Computed values

r2SCAN+rVV10 predicts that amorphous SiPKOx (Si:P:K = 67:28:5) (remark: a learned potential made the glass; the cells have voids) has a vibrational specific heat (harmonic, T = 100 K) of 0.276 J/g·K, a vibrational specific heat (harmonic, T = 150 K) of 0.420 J/g·K, a vibrational specific heat (harmonic, T = 200 K) of 0.541 J/g·K, a vibrational specific heat (harmonic, T = 250 K) of 0.644 J/g·K, a vibrational specific heat (harmonic, T = 300 K) of 0.730 J/g·K and a vibrational specific heat (harmonic, T = 400 K) of 0.863 J/g·K.

r2SCAN+rVV10 gives amorphous TiNbSiOx (Ti:Nb:Si = 51:39:10) (remark: a learned potential made the glass; this method failed its lab check; its conductivities tend to be low) a thermal conductivity (Allen-Feldman, 600 K) of 1.12 W/(m·K).